[rev-vdW-DF2] the reaction RuF5* + AlH3* → AlH3F* + RuF4* on Ru(0001): breaking Ru-F bond distance at the TS = 2.15 Å, transition-state F–Al distance for the bond being formed = 3.12 Å, magnitude of the imaginary vibrational wavenumber at the saddle point, slab kept rigid = 78 1/cm, Bader charge on the adsorbate in the transition state (net) = -0.89 e, E_ZPE(TS) − E_ZPE(IS) = -0.03 eV